Computed values

formula  symmetry  case  theory  remark  result
tetragonal MoNiCu2  P4mm  -  DFT-HSE06  -  ⟨vF⟩ 4.785 10⁵ m/s
cubic SrAg2In  F-43m  -  DFT-r2SCAN  doubtful  ⟨vF⟩ 6.376 10⁵ m/s
cubic SnAgGe  F-43m  -  DFT-HSE06  doubtful  ⟨vF⟩ 10.36 10⁵ m/s
L12 Ni3Ge  Pm-3m  -3% equibiaxial strain in (111)  DFT (LDA)  -  ⟨vF⟩ 1.600 10⁵ m/s; total energy per atom referenced to zero strain 30.91 meV atom⁻¹; ⟨σ∥⟩ (tension positive) -16.81 GPa
trigonal ordered Ba0.5Ca0.5  P-3m1  -  DFT-HSE06  doubtful  ⟨vF⟩ 2.978 10⁵ m/s
InSnSb2  R-3m  -  AM05  -  ⟨vF⟩ 9.755 10⁵ m/s
cubic Pd3Rh  Pm-3m  at the lattice parameters of Pd3Ag  DFT-r2SCAN  doubtful  ⟨vF⟩ 2.508 10⁵ m/s
tetragonal ordered Mg0.25Cd0.25Zn0.5  I4/mmm  -  DFT-r2SCAN  doubtful  ⟨vF⟩ 12.01 10⁵ m/s
SrGa2Bi  P4/mmm  -  WC  doubtful  ⟨vF⟩ 5.836 10⁵ m/s
trigonal PtCuSb2  P-3m1  at the lattice parameters of NiCuSb2  DFT (LDA)  doubtful  ⟨vF⟩ 8.167 10⁵ m/s
tetragonal AuInPd2  P4/mmm  -  WC  doubtful  ⟨vF⟩ 8.061 10⁵ m/s
Cu2InGa  P4/mmm  -  vdW-DF-cx  doubtful  ⟨vF⟩ 8.974 10⁵ m/s